Calculated properties

rock-salt AlN co-doped with 16.7 at.% Zn and 16.7 at.% Ge (cation basis), σ = 0, single SQS configuration, Al$_{32}$Zn$_{8}$Ge$_{8}$N$_{48}$ / DFT (PBEsol) (remark: not checked against measurements) / lattice constant a: 4.114 Å
electron attachment to an isolated TeH(NiPr$_{2}$) molecule with dissociation into neutral TeH and the NiPr$_{2}$⁻ anion / PBE0-D3(BJ)//ωB97X-D3(BJ) (remark: not checked against measurements) / thermochemical threshold energy at 0 K: 0.93 eV
Al3Sc (Pm-3m), L12 structure, under a constant hydrostatic pressure of 4 GPa, in tension along [100], other stresses relaxed, stress and strain counted from the hydrostatic state / r2SCAN meta-GGA (remark: past the first instability in r2SCAN) / volume change (at 30% tensile strain): 20.4 % / volume change (at 32.5% tensile strain): 22.0 % / volume change (at 35% tensile strain): 23.5 %
H-covered Si(110) surface, apart from the reacting sites, reaction NH3(g) → NH2* + H* (dissociative adsorption) at two top atoms that face each other across a trough (bare Si and bare Si), lateral cell area of 1.25 nm² / r2SCAN+rVV10 (remark: this method missed its lab check on barriers) / activation barrier (from the adsorbed state): 0.18 eV / transition-state energy (relative to the separated reactants): -1.43 eV / reverse barrier: 1.05 eV
amorphous In-Ga-Zn-O (In:Ga:Zn = 4:1:1), nearest metal to an H on metal at an O vacancy holding two H (charge 0) / r2SCAN ΔSCF (remark: not checked against measurements; a learned potential made the glass; some sites include a lasting rearrangement of the glass) / core-level In 3d binding-energy shift (relative to its element's mean in the defect-free film, mean over 10 sites where that is In): 0.00 eV / core-level In 3d binding-energy shift (relative to its element's mean in the defect-free film, lowest of 10 sites where that is In): -0.54 eV / core-level In 3d binding-energy shift (relative to its element's mean in the defect-free film, highest of 10 sites where that is In): 0.32 eV / scatter (1σ) of the core-level In 3d binding-energy shift (over 10 sites where that is In): 0.25 eV / core-level In 3d binding-energy shift (relative to its element's mean in the defect-free film, mean over the 4 sites where it's bonded to 4 O and 1 H): 0.11 eV / core-level In 3d binding-energy shift (relative to its element's mean in the defect-free film, mean over the 5 sites where it's bonded to 5 O and 1 H): -0.08 eV
amorphous SiO$_{2}$ with 4.1 OH/nm², band of the O-H stretch of hydrogen-bonded OH bonded to Si (the higher in wavenumber of 2 such; one mode per cell) at the reacting site after the step (O)2Hf(NEtMe)2* + H2O → (O)2Hf(NEtMe)(OH)* + HNEtMe (earlier: Hf(NEtMe)4 binds at O-H and loses NEtMe as HNEtMe, then the grafted group loses NEtMe as HNEtMe to another O-H), A$_{cell}$ = 1.5 nm² / DFT (PBEsol) (remark: not checked against measurements; one small patch, and a learned potential made the glass; the product may have lower forms) / infrared intensity (per cell, field normal to the surface): 12 km/mol
Ga vacancy point defect near the junction of GaN(0001) and Al$_{0.5}$Ga$_{0.5}$N lattice-coherent with it in the plane, 1.0 Å into the Al$_{0.5}$Ga$_{0.5}$N from interface 2, the N-face (000$\bar{1}$) of GaN against Al$_{0.5}$Ga$_{0.5}$N, site bonded to 4 N / r2SCAN meta-GGA (remark: one site in one model; one charge is only metastable; the defect moves or rebonds away from this site; a broken-symmetry spin state; the same calculation in HSE06 missed its lab check) / transition level above valence band of GaN (+2/+1): -0.58 eV
amorphous indium zinc oxide with an atomic In:Zn ratio of 2:1, O atom (bonded to 1 In and 2 Zn; to 3 In and 1 Zn without the defect; 3.70 Å from the defect) at an O vacancy (charge +2; the missing O was bonded to 1 In and 3 Zn; nearest metals Zn at 1.9 Å, Zn at 2.3 Å, Zn at 2.4 Å, In at 2.5 Å and In at 3.3 Å) / r2SCAN meta-GGA (remark: not checked against measurements; a learned potential made the glass; without the cell's charged background, about 0.2 eV higher per unit of positive charge; with the core hole its sign may differ) / initial-state O 1s binding-energy shift (relative to its element's mean in the defect-free film): 0.07 eV / initial-state O 1s binding-energy shift (relative to the same atom without the defect): 0.46 eV